First-principles data

Q: What does TM give for Cu2HgIn2S5 (space group Cm) (remark: doubtful: it includes the strain energy of another functional's geometry)?
A: The ΔEf is -0.39 eV per atom.

Task: estimate the hybrid DFT (HSE06) result for a neutral vacancy on the oxygen sublattice (V_O) (3-fold site) in AlLiO6Si2 (space group C222) (40-atom cell).
Answer: calculated maximum gap around the Fermi energy 5.672 eV and calculated E_LUMO − E_HOMO 5.672 eV

Q: What does DFT (r2SCAN) give for Zr substituting for Sc (site 1 of 2) in Y2Sc3GaN6 (space group C2/m) (16.7% Zr)?
A: The lattice constant a is 14.16 Å, the b lattice parameter is 3.282 Å, the c-axis lattice parameter is 6.554 Å, the avg. dopant–NN distance (6 neighbors) is 2.252 Å and the change in average atomic volume is 0.596 %.

Q: What does rev-vdW-DF2 give for a freestanding sheet of orthorhombic palladium disulfide (space group Pbca) (2 layers)?
A: The cleavage energy is 0.42 J m⁻².

Q: What does hybrid DFT (HSE06) give for Zr6C5 (space group C2/m)?
A: The average DOS within approximately ±0.4 eV of the Fermi level is 0.211 states/eV per atom.

Q: What does hybrid DFT (HSE06) give for a neutral vacancy on the selenium sublattice (V_Se) (next to 4 In and 2 Sn) in InSe4Sn3 (space group P4/mmm) (32-atom cell)?
A: The average DOS within approximately ±0.4 eV of the Fermi level is 0.171 states/eV per atom.

Task: estimate the hybrid DFT (HSE06) result for a lithium-for-cadmium substitution (Li_Cd) in Bi2CdRa2 (space group C2/c) (1 in 6).
Answer: calculated maximum gap around the Fermi energy 0.570 eV and calculated E_LUMO − E_HOMO 0.000 eV

Task: estimate the DFT (PBEsol) result for Cl6Cs2CuMn (space group I4/mmm).
Answer: bulk elastic modulus 16 GPa

Q: What does DD-r2SCANH give for AlF6MnTl (space group P312)?
A: The calculated maximum gap around the Fermi energy is 8.291 eV, the calculated E_LUMO − E_HOMO is 8.291 eV and the maximum site-projected spin moment is 4.691 Bohr magnetons.

Q: What does optB88-vdW give for NbSe3TeW (space group P3m1)?
A: The average DOS within approximately ±0.4 eV of the Fermi level is 0.520 states/eV per atom.

Q: What does DFT (PBEsol) give for the (100) surface of Ca2CuO3 (space group Immm) (4.8 Å film)?
A: The average DOS within approximately ±0.2 eV of the Fermi level is 0.326 states/eV per atom.

Q: What does DFT (PBEsol) give for a silicon-for-carbon substitution (Si_C) (next to 6 Nb) in C2MoNb2Ta (space group P3m1) (1 in 8)?
A: The average DOS within approximately ±0.4 eV of the Fermi level is 0.430 states/eV per atom.

Task: estimate the hybrid DFT (HSE06) result for Cl2OPt2 (space group I41/amd).
Answer: ΔEf -0.48 eV per atom

Task: estimate the MACE-MPA-0 (machine-learned potential) result for a tungsten-for-tantalum substitution (W_Ta) in GeMnTa (space group P-62m) (1 in 9).
Answer: substitution energy 1.09 eV

Task: estimate the HSE06+D3(BJ) result for As3Se2 (space group R-3m).
Answer: average DOS within approximately ±0.4 eV of the Fermi level 0.334 states/eV per atom

Q: What does PBEsol+D3(BJ) give for a (001)-oriented surface of P5Sb (space group P21/m) (5.4 Å film)?
A: The calculated band gap is 0.52 eV.